Computed values

Task: estimate the harmonic transition-state theory on rev-vdW-DF2 result for bond scission CH2CO* → CH2* + CO* on Si-terminated MnP-structure RhSi(011) (b < a < c) bearing 15.2 Si per nm² (supercell area of 1.58 nm²) (remark: this method missed its lab check on clean surfaces' barriers; an adsorbed state may be short-lived; the surface itself rearranges).
Answer: log10 of the reverse rate constant in s⁻¹ at 300 °C, per site at unit coverages -0.2

Task: estimate the harmonic transition-state theory on optB88-vdW//rev-vdW-DF2 result for the reaction O2* → 2 O* on Ru(10-15) precovered with 2.2 tmm per nm² (1.35 nm² cell, tmm: trimethylenemethane) (remark: the same calculation in rev-vdW-DF2 missed its lab check on clean surfaces' barriers; the layer rearranges into a lower form than its reference; counts from the reactant's rearranged layer; the search may have missed a lower arrangement of the layer; no saddle was found on the path).
Answer: log10 of the reverse rate constant in s⁻¹ at 300 °C, per site at unit coverages -17.4

Task: estimate the harmonic transition-state theory on rev-vdW-DF2 result for SiH2I2* dissociation into SiHI2* and H* on Si-terminated TaSi2(10-12) with 7.9 preadsorbed Br atoms per nm² (supercell area of 1.53 nm²) (remark: this method missed its lab check on clean surfaces' barriers; the surface itself rearranges; the layer has a lower arrangement that the search missed; the layer rearranges into a higher form than its reference, and a lower one may exist; may include a further rebuilding of the surface; the barrier may be far too high, as the top wasn't joined to the reactant; no saddle, as the path falls straight to the products).
Answer: log10 of the reverse rate constant in s⁻¹ at 300 °C, per site at unit coverages -0.4

Q: What does harmonic transition-state theory on rev-vdW-DF2 give for SiI3N(CH3)2* → N(CH3)2* + SiI3* on the Si-terminated (10-11) surface of hexagonal MoSi2 (remark: this method missed its lab check on barriers; the surface itself rearranges; an adsorbate has partly split)?
A: The log10 of the reverse rate constant in s⁻¹ at 300 °C, per site at unit coverages is -8.9.

Task: estimate the harmonic transition-state theory on RPBE//rev-vdW-DF2 result for Al(CH3)2F* → Al(CH3)2* + F* on Rh(100) (remark: only an estimate, as no saddle converged; a reactant or product has no intact minimum).
Answer: log10 of the reverse rate constant in s⁻¹ at 300 °C, per site at unit coverages 11.4

Q: What does harmonic transition-state theory on optB88-vdW//rev-vdW-DF2 give for Pt–ring bond cleavage in Pt(cyclo[CH2CH2CHCHCH2CHCHCH])(CH3)2* on Pt(111) to give adsorbed Pt(CH3)2 and adsorbed cyclo[CH2CH2CHCHCH2CHCHCH] (remark: the same calculation in rev-vdW-DF2 missed its lab check on barriers)?
A: The log10 of the reverse rate constant in s⁻¹ at 300 °C, per site at unit coverages is 5.0.

Q: What does harmonic transition-state theory on r2SCAN+rVV10//rev-vdW-DF2 give for the reaction MoCp2Cl2* + O* → Mo(cyclo[CCHCHCHCH])CpCl2* + OH* on Mo(110) (remark: the same calculation in rev-vdW-DF2 missed its lab check on barriers; an adsorbate's ring lies on the surface, and has nearly left its metal; the path may rise further; the barrier may be far too high, as the path may not begin at the reactant's lowest pose; only an estimate, as no saddle converged; further bonds break past the saddle)?
A: The log10 of the reverse rate constant in s⁻¹ at 300 °C, per site at unit coverages is -18.7.

Task: estimate the harmonic transition-state theory on optB88-vdW//rev-vdW-DF2 result for CH2CHCHC* → CHCHCHC* + H* on Al/Cu-terminated θ-CuAl2(101) (remark: the same calculation in rev-vdW-DF2 missed its lab check on barriers).
Answer: log10 of the reverse rate constant in s⁻¹ at 300 °C, per site at unit coverages 6.4

Q: What does harmonic transition-state theory on r2SCAN+rVV10//rev-vdW-DF2 give for the reaction TiCpCl3* + SiI3* → TiCpCl2* + SiClI3* on Si-terminated C49-TiSi2(021) (axes a < c < b) (remark: the same calculation in rev-vdW-DF2 missed its lab check on barriers; the surface itself rearranges; only an estimate, as no saddle converged; further bonds break past the saddle)?
A: The log10 of the reverse rate constant in s⁻¹ at 300 °C, per site at unit coverages is 5.6.

Task: estimate the harmonic transition-state theory on rev-vdW-DF2 result for the reaction AlH2(EtCp)* → AlH2* + (EtCp)* on Al-terminated NiAl(100) (remark: this method missed its lab check on barriers; the barrier may be far too high, as the top wasn't joined to the reactant; no saddle, as the path falls straight to the products).
Answer: log10 of the reverse rate constant in s⁻¹ at 300 °C, per site at unit coverages 4.8 and log10 γ at 300 °C, γ = reaction probability per gas-surface collision 0.0

Task: estimate the harmonic transition-state theory on r2SCAN+rVV10//rev-vdW-DF2 result for SiH2I2* → SiH2I* + I* on CsCl-type RuSi(110), Ru/Si termination, 6.2 CO per nm² precoverage (supercell area of 0.97 nm²) (remark: the same calculation in rev-vdW-DF2 missed its lab check on clean surfaces' barriers; the saddle has no imaginary mode on a rigid slab).
Answer: log10 of the reverse rate constant in s⁻¹ at 300 °C, per site at unit coverages -8.4 and log₁₀ of the reaction probability per gas-surface collision at 300 °C, without blocking by the layer -4.7

Q: What does harmonic transition-state theory on RPBE//rev-vdW-DF2 give for the reaction Al(C2H5)3Cl* + TiCpCl2* → Ti(C2H5)CpCl2* + Al(C2H5)2Cl* on Al-terminated Al3Ti(110) (remark: a bond is so stretched that an adsorbate may be little more than its pieces; only an estimate, as no saddle converged)?
A: The log10 of the reverse rate constant in s⁻¹ at 300 °C, per site at unit coverages is 4.4.

Task: estimate the harmonic transition-state theory on RPBE//rev-vdW-DF2 result for the reaction Ir(MeCp)(cod)* → Ir(cyclo[CCH2CH2CHCHCH2CH2CH])(MeCp)* + H* on Ir(111) precovered with 5.0 O per nm² (1.61 nm² cell, cod: 1,5-cyclooctadiene) (remark: an adsorbate's ring lies on the surface, and has nearly left its metal).
Answer: log10 of the reverse rate constant in s⁻¹ at 300 °C, per site at unit coverages 5.2

Task: estimate the harmonic transition-state theory on optB88-vdW//rev-vdW-DF2 result for the reaction SiH4* + F* → SiH3* + HF* on Si-terminated IrSi(011) (axes b < a < c) precovered with 5.1 F per nm² (supercell area of 1.57 nm²) (remark: the same calculation in rev-vdW-DF2 missed its lab check on clean surfaces' barriers; the barrier may be too high, as the path starts above the reactants' lowest state; DFT didn't follow the whole path).
Answer: log10 of the reverse rate constant in s⁻¹ at 300 °C, per site at unit coverages -5.6

Task: estimate the harmonic transition-state theory on RPBE//rev-vdW-DF2 result for the reaction Al(EtCp)(CH3)* → Al(EtCp)* + CH3* on Al/Ru-terminated RuAl(110).
Answer: log10 of the reverse rate constant in s⁻¹ at 300 °C, per site at unit coverages 3.2

Task: estimate the harmonic transition-state theory on optB88-vdW//rev-vdW-DF2 result for SiH3Cl* dissociation to SiH3* + Cl* over Si-precovered, Si-terminated NbSi2(10-12) (13.7 adatoms/nm²) (supercell area of 1.53 nm²) (remark: the same calculation in rev-vdW-DF2 missed its lab check on clean surfaces' barriers; the surface itself rearranges; the layer has a lower arrangement that the search missed).
Answer: log10 of the reverse rate constant in s⁻¹ at 300 °C, per site at unit coverages -1.9

Q: What does harmonic transition-state theory on optB88-vdW//rev-vdW-DF2 give for the elementary step SiH4* → SiH3* + H* on the Ni/Si-terminated NiSi(111) surface precovered by 1.3 iPr-amd nm⁻² (1.54 nm² cell, iPr-amd: N,N'-diisopropylacetamidinate) (remark: the same calculation in rev-vdW-DF2 missed its lab check on clean surfaces' barriers; no saddle was found on the path)?
A: The log10 of the reverse rate constant in s⁻¹ at 300 °C, per site at unit coverages is 1.5.

Task: estimate the harmonic transition-state theory on RPBE//rev-vdW-DF2 result for AlBrCl3* → AlBrCl2* + Cl* over the clean Al-terminated D023-ZrAl3(110) surface (remark: only an estimate, as no saddle converged; a reactant or product has no intact minimum).
Answer: log10 of the reverse rate constant in s⁻¹ at 300 °C, per site at unit coverages 7.3

Q: What does harmonic transition-state theory on RPBE//rev-vdW-DF2 give for the reaction CoCp(CO)2* → Co(cyclo[CCHCHCHCH])(CO)2* + H* on Co(0001) (remark: a ligand is bound by another atom than usual; an adsorbate's ring lies on the surface, and has nearly left its metal; a lower path, on which other bonds change too, may exist)?
A: The log10 of the reverse rate constant in s⁻¹ at 300 °C, per site at unit coverages is 7.4.

Q: What does harmonic transition-state theory on r2SCAN+rVV10//rev-vdW-DF2 give for the reaction WOF4* + Si* → WOF3* + SiF* on Si-terminated tetragonal WSi2(112) precovered with 12.9 O per nm² (supercell area of 1.24 nm²) (remark: the same calculation in rev-vdW-DF2 missed its lab check on clean surfaces' barriers; the surface itself rearranges; the layer rearranges into a higher form than its reference, and a lower one may exist; the barrier may be too high, as the path starts above the reactants' lowest state; may include a further rebuilding of the surface)?
A: The log10 of the reverse rate constant in s⁻¹ at 300 °C, per site at unit coverages is -18.1.

Q: What does harmonic transition-state theory on RPBE//rev-vdW-DF2 give for the decomposition of SiH2I2* to SiH2I* + I* over Co/Si-terminated CoSi(100) in the presence of preadsorbed atomic chlorine (8.5 atoms/nm²) (supercell area of 1.17 nm²) (remark: the surface itself rearranges; the layer rearranges into a higher form than its reference, and a lower one may exist; the saddle has no imaginary mode on a rigid slab; the barrier may be too low, as DFT didn't follow the whole path)?
A: The log10 of the reverse rate constant in s⁻¹ at 300 °C, per site at unit coverages is 4.6.

Task: estimate the harmonic transition-state theory on optB88-vdW//rev-vdW-DF2 result for the loss of one O atom from adsorbed CH3CH(CH2)O to the Si/Ti-terminated Ti5Si3(0001) surface, leaving CH3CHCH2* and O* (remark: the same calculation in rev-vdW-DF2 missed its lab check on barriers; the program warned about an electronic state; an adsorbed atom has sunk below the surface; no saddle, as the path falls straight to the products).
Answer: log10 of the reverse rate constant in s⁻¹ at 300 °C, per site at unit coverages -10.7

Q: What does harmonic transition-state theory on r2SCAN+rVV10//rev-vdW-DF2 give for the reaction SiI3N(CH3)2* → SiI2N(CH3)2* + I* on Si-terminated HfSi(210) (axes b < c < a) (remark: the same calculation in rev-vdW-DF2 missed its lab check on barriers; it probably has a faster way to split; further bonds break past the saddle)?
A: The log10 of the reverse rate constant in s⁻¹ at 300 °C, per site at unit coverages is 1.3 and the log10 γ at 300 °C, γ = reaction probability per gas-surface collision is 0.0.

Q: What does harmonic transition-state theory on rev-vdW-DF2 give for the reaction Hf(NH2)Cp2* → HfCp2(NH)* + H* on Hf/N-terminated HfN(100) (remark: this method missed its lab check on barriers; an adsorbate's ring lies on the surface, and has nearly left its metal)?
A: The log10 of the reverse rate constant in s⁻¹ at 300 °C, per site at unit coverages is -0.3.

Q: What does harmonic transition-state theory on optB88-vdW//rev-vdW-DF2 give for the reaction Ni(tmeda)Cl* + AlH(CH3)2Cl* → Ni(tmeda)(CH3)Cl* + AlH(CH3)Cl* on Al-terminated Ni2Al3(10-11) (tmeda: tetramethylethylenediamine) (remark: the same calculation in rev-vdW-DF2 missed its lab check on barriers; a bond is so stretched that an adsorbate may be little more than its pieces; the barrier may be far too high, as the path may not begin at the reactant's lowest pose)?
A: The log10 of the reverse rate constant in s⁻¹ at 300 °C, per site at unit coverages is 0.0.

Q: What does harmonic transition-state theory on optB88-vdW//rev-vdW-DF2 give for the reaction N2* → 2 N* on Sc/Si-terminated ScSi(010) (axes c < a < b) (remark: the same calculation in rev-vdW-DF2 missed its lab check on barriers; a lower minimum than the products' lies just after the saddle; an earlier saddle may be higher; no saddle was found on the path)?
A: The log10 of the reverse rate constant in s⁻¹ at 300 °C, per site at unit coverages is 1.4.